Computed values

[DFT-PBE] AlGaAsSb in R3m, Pb on the Al site, substituted fraction x = 1/7 (remark: doubtful: it includes the strain energy of another functional's geometry): energy of substitution = 1.2 eV
[PET-MAD-S 1.6 (machine-learned potential)] SnCuNi2 in Amm2, Ga on the Sn site (site 1 of 2), substituted fraction x = 1/8: energy of substitution = -0.4 eV